Simulation summary

| Formula | System | Theory | Remark | ²⁷Al principal hyperfine constant A$_{ii}$ (smallest in magnitude) [MHz] | Intermediate-magnitude principal value of the ²⁷Al hyperfine tensor [MHz] | Largest-magnitude principal value of the ²⁷Al hyperfine tensor [MHz] |
|---|---|---|---|---|---|---|
| w-aluminum nitride | Al vacancy, charge -1, spin 1, about Cs symmetry, nucleus: Al with 4 N at 1.86 to 1.90 Å, 1.89 Å from the atom with the most spin | DFT-HSE06 | the isotropic part lacks core polarization | -11.3 | -13.0 | -13.0 |